First-principles data

According to RPBE//rev-vdW-DF2, the reaction CoCp(CO)2* → Co(cyclo[CCHCHCHCH])(CO)2* + H* on Co/Si-terminated CoSi(100) precovered with 1.9 (Cp) per nm² (in-plane cell area 1.56 nm²) has an energy of the transition state relative to the gas-phase reactant of 0.41 eV and an energy of the transition state less that on the clean surface, both relative to the gas of 0.86 eV.
At the r2SCAN+rVV10//rev-vdW-DF2 level, the reaction Ni(dmap)2* → Ni(CH3N(CH3)CH2C(CH3)O)(dmap)* + H* on Ni/Si-terminated NiSi(111) precovered with 3.9 CH3 per nm² (1.54 nm² cell, dmap: 1-dimethylamino-2-propoxide) (remark: the same calculation in rev-vdW-DF2 missed its lab check on clean surfaces' barriers; the barrier may be far too high, as the path may not begin at the reactant's lowest pose; the layer rearranges into a higher form than its reference, and a lower one may exist) shows an energy of the transition state relative to the gas-phase reactant of 0.60 eV.